Calculated properties

compound	space group	method	remark	highest zone-center phonon [cm⁻¹]
Mo1 Nb7	I4/mmm	GFN1-xTB (tight binding)	without LO-TO splitting	177
C10H6B2F4N4	C2/m	r2SCAN+D3(BJ)	without LO-TO splitting	3468
InTi4NiSe8	F-43m	PET-OMat-S (machine-learned potential)	without LO-TO splitting	302
HfZr5Se6	P-62m	HSE06	without LO-TO splitting	281